First-principles data

compound; space group; theory; remark; result
Lu4Se3O4; Amm2; DFT-PBEsol; -; min. optical phonon freq. at Γ (imag. as negative) 35.18 cm⁻¹
Ag2TiS3; Cc; DFT-PBEsol; -; "speed of sound (shear waves, polycrystal) 1.402 km s⁻¹; Debye characteristic temperature from elastic data 169.7 K"
RbPSe3; Immm; SCAN+rVV10; doubtful; average electron effective mass 0.81 mₑ
PbCdS2; R-3m; DFT-PBEsol; without LO-TO splitting; top zone-centre optical mode 251 cm⁻¹
AgSn2; Fm-3m; DFT-PBEsol; without LO-TO splitting; top zone-centre optical mode 120 cm⁻¹
TiSiTaC3; Imm2; HSEsol; -; electronic density of states near the Fermi level (within about 0.2 eV) 0.192 states/eV per atom
Rb2NaAsCl6; Fm-3m; PET-OMat-S+D3(BJ) (machine-learned potential); -; average volume per atom 28.0 Å³/atom
LaAlOTe2; Pca21; MACE-MPA-0 (machine-learned potential); -; "Voigt–Reuss–Hill shear modulus 18.39 GPa; VRH-averaged elastic modulus E 48.21 GPa; highest phonon frequency at q = 0 for the cell used in the calculation 464.2 cm⁻¹; Poisson's ratio (Hill) 0.311; aggregate compressional wave velocity V_P 3.412 km s⁻¹; speed of sound (shear waves, polycrystal) 1.788 km s⁻¹"